With LDA, we obtain for the (001) surface of NaHF2 (space group Pnnm) (10.3 Å film) (remark: doubtful: it includes the strain energy of another functional's geometry) a γ_surf of 0.5 J m-2.
With HSE06, we obtain for LaAgO (100) (space group No. 129) (10.0 Å slab) an ionization energy of 2.3 eV.
Calculations on a neutral Na vacancy (4-fold site) in Na2CaP2O7 (space group P-1) (48-atom cell, from the pure elements) with r2SCAN (remark: doubtful: it includes the strain energy of another functional's geometry) yield an E_form of 5.1 eV.
Calculations on a Sb_Sn center (site 2 of 2) in TiPd₁₂Sn₃ (space group No. 123) (1 of 6 replaced) with PBEsol yield a substitution energy E_sub of 0.5 eV.
Calculations on a (110)-cut slab of MoCr (around 10 angstroms thick, outermost chromium swapped out for tungsten) with r2SCAN yield an electronic density of states near the Fermi level (within about 0.2 eV) of 0.810 states/eV per atom.
With v2-sregTM, we obtain for Sr₄CaZn (space group No. 123) an electronic density of states near the Fermi level (within about 0.2 eV) of 1.165 states/eV per atom.
With MACE-MPA-0+D3(BJ) (machine-learned potential), we obtain for a Na_Ba center in rhombohedral BTO (1 of 9 replaced) a substitution energy E_sub of 3.8 eV.
With OFR2, we obtain for LiCrSe2 (space group R-3m) (remark: doubtful: it includes the strain energy of another functional's geometry) a heat of formation of -0.9 eV atom⁻¹.
With B1WC, we obtain for Ga substituting for Al (site 2 of 2) in ZnAl2SeTe3 (space group P1) (10% Ga) a calculated widest band gap in the vicinity of the Fermi level of 2.221 eV and a calculated E_gap (HOMO-LUMO) of 2.221 eV.
Calculations on Pd₂Au₁₆In₉ (space group No. 8) (middle impurity pair) with r2SCAN yield an electronic density of states near the Fermi level (within about 0.4 eV) of 0.311 states/eV per atom and an E_int of the pair (< 0 for attraction) of -0.066 eV.
Calculations on Cd₃S₂Te (space group No. 44) with MGGAC yield a calculated band gap of 1.6 eV.
With MACE-MPA-0 (machine-learned potential), we obtain for BaAu₂SiS₂Se₂ (space group No. 18) a heat of formation of -0.8 eV atom⁻¹.
Calculations on NaIrS₂ (112̄0) (space group No. 164) (5.4 Å slab) with SCAN+rVV10 (remark: doubtful: it includes the strain energy of another functional's geometry) yield a γ_surf of 1.4 J m-2.
With HSE06, we obtain for ZnIn₂GeO₆ (space group No. 146) a calculated widest band gap in the vicinity of the Fermi level of 3.244 eV and a calculated E_gap (HOMO-LUMO) of 3.244 eV.
With TM, we obtain for a Be_Zn center in stannite copper zinc tin sulfide (1 of 4 replaced) (remark: doubtful: it includes the strain energy of another functional's geometry) a substitution energy E_sub of -0.4 eV.
With r2SCAN+SOC, we obtain for Sr₂CaBN₃ (110) (space group No. 123) (7.8 Å slab) a calculated band gap of 1.4 eV.
With HSE06, we obtain for SrFeN₂ (110) (space group No. 14) (8.8 Å slab) a calculated band gap of 0.0 eV.
With r2SCAN+SOC, we obtain for Au₃AgSn₃ (space group No. 148) a heat of formation of -0.1 eV atom⁻¹.
Calculations on In₄AlP₄As (100) (space group No. 119) (6.2 Å slab) with HSE03 yield a calculated minimum direct band gap of 1.310 eV.
With BEEF-vdW, we obtain for K₂CuNbSe₄ (010) (space group No. 70) (6.7 Å slab) (remark: doubtful: it includes the strain energy of another functional's geometry) a γ_surf of 0.3 J m-2.
Calculations on Zr₃C₂ (112̄0) (space group No. 166) (5.0 Å slab) with HSE06 yield a calculated band gap of 0.0 eV.
With HSE06, we obtain for an Al_B center (site 1 of 2) in Ta₂CrB₆ (space group No. 191) (1 of 24 replaced) an electronic density of states near the Fermi level (within about 0.4 eV) of 0.193 states/eV per atom, a spin polarization P close to the Fermi level of -4.65 %, a total spin moment per cell of 10.25 μB and a maximum site-projected spin moment of 2.837 μB.
With PBEsol, we obtain for CaAsP₂ (space group No. 2) a Hill shear modulus of 30.75 GPa, a Young's modulus (Voigt–Reuss–Hill average) of 77.71 GPa, a ν_VRH of 0.264, a polycrystalline longitudinal sound velocity of 5.215 km/s, a v_t (polycrystal) of 2.954 km/s and an elastic Debye temperature θ_D of 355.3 K.
With r2SCAN, we obtain for the (010) surface of HfCo6Zn5 (space group Cmmm) (18.2 Å film) (remark: doubtful: it includes the strain energy of another functional's geometry) a γ_surf of 2.0 J m-2.
With rMS-RPBEl, we obtain for ScMoO₂ (101̄0) (space group No. 166) (3.5 Å slab) (remark: doubtful: it includes the strain energy of another functional's geometry) a γ_surf of 1.3 J m-2.
With r2SCAN+D3(BJ)-ATM, we obtain for ThIr₂Ge₂ (space group No. 129) (remark: doubtful: it includes the strain energy of another functional's geometry) a heat of formation of -0.9 eV atom⁻¹.
Calculations on Ir₃Ni (100) (space group No. 139) (3.7 Å slab) with MACE-MPA-0 (machine-learned potential) yield a γ_surf of 2.4 J m-2.
With HSE06, we obtain for Zr substituting for Ti in Ti3InN (space group Pm-3m) (8.33% Zr) a calculated E_gap (HOMO-LUMO) of 0.000 eV.
Calculations on Mn2FePdNi2 (space group P4mm) with SevenNet-0 (machine-learned potential) (remark: doubtful: it relaxed to a cell whose proportions differ from the given one's by over 8%; without LO-TO splitting) yield a top zone-centre optical mode of 297 cm-1.
With vdW-DF-cx, we obtain for ScRu₃Sn₂ (space group No. 164) (remark: doubtful) an electronic density of states near the Fermi level (within about 0.4 eV) of 0.550 states/eV per atom.
Calculations on AgPbSeF (101) (space group No. 129) (11.2 Å slab) with MS1 yield an ionization energy of 5.1 eV.
Calculations on InAu2Sb (space group R-3m) with PET-MAD-S 1.6 (machine-learned potential) yield a compression modulus of 80 GPa.